We ran rev-vdW-DF2 on nickel atom replacing selenium in a free-standing InSe monolayer (remark: the same atoms are lower as another defect; not checked against measurements) and found that its formation energy when neutral (from fcc Ni and solid Se) is 3.14 eV.

We ran DFT-r2SCAN on an O atom (bonded to 2 Ga; to 1 In and 2 Ga without the defect; 3.52 Å from the defect) at an O vacancy (charge 0; the missing O was bonded to 2 In and 1 Ga; nearest metals Ga at 1.9 Å, In at 1.9 Å, In at 2.4 Å, Zn at 3.3 Å and Zn at 3.4 Å) in low-density non-crystalline InGaZnO4 (mass density 4.75 g/cm³) (remark: not checked against measurements; a learned potential made the glass; the structure isn't a minimum in HSE06; with the core hole its sign may differ) and found that its initial-state O 1s core-level shift (CLS) from the mean O binding energy in the defect-free film is -0.65 eV and its initial-state O 1s core-level binding energy shift relative to the same atom in the defect-free structure is -0.86 eV.

We ran r2SCAN ΔSCF on r2SCAN+rVV10 geometries on an O atom (bonded to C, and to Al of the surface; one of 2 alike) of intact adsorbed CO2 on bare α-Al2O3(0001) (coverage 0.73 per nm²) and found that its O 1s XPS peak position on a binding-energy scale zeroed at the adsorbate-free surface's vacuum level and calibrated with one measured line is 538.22 eV, its ΔBE(O 1s) vs. the substrate peak is 2.88 eV, its O 1s CLS in the initial-state approximation, relative to the substrate peak is 2.16 eV and its final-state component of the O 1s CLS (referenced to the substrate line) is 0.72 eV.

We ran HISS on Cl on O's site in amorphous In-Ga-Zn oxide (In:Ga:Zn = 1:1:4) (at an O site originally bonded to Zn at 1.97 Å, Zn at 1.97 Å, In at 2.08 Å, In at 2.48 Å) (remark: a learned potential made the glass; not checked against measurements; one site in one model; includes a lasting rearrangement of the glass) and found that its O vacancy filling energy relative to ½Cl2 (q = 0 empty, q = +1 filled, E_F at the CBM, negative if exothermic) is -1.65 eV and its O vacancy filling energy relative to ½Cl2 (q = +2 empty, q = +1 filled, E_F at the CBM, negative if exothermic) is -2.64 eV.